Calculated properties

Crystal; Space group; Theory; Result
TaNbC; Pnma, #62; r2SCAN; "shear modulus 139 GPa; Young's modulus E 352 GPa"
In18WN20; Pmn2_1, #31; r2SCAN; "shear modulus 52 GPa; Young's modulus E 137 GPa"
ThCu2Zn2; I4/mmm; r2SCAN; bulk modulus B 104 GPa
Ac3O4; I-43d, #220; r2SCAN; mean atomic volume 17.2 Å3/atom